Simulation summary

| Compound | Method | Energy from the start [eV] |
|---|---|---|
| Si: the Si(001) surface with 1 B, 2 P and 2 H added, and 2 Si removed, structure 6528b0 | PBEsol | -1.93 |
| HfO2: polar orthorhombic HfO2 with 1 N added and 3 O removed, in charge state −1, structure 35018b | PBEsol | -0.28 |